Computed values

formula, symmetry, system, theory, electron affinity [eV]
GeSiO4(010) surface, "Cmmm, No. 65", film thickness 9.2 Å, DFT (PBE), 5.4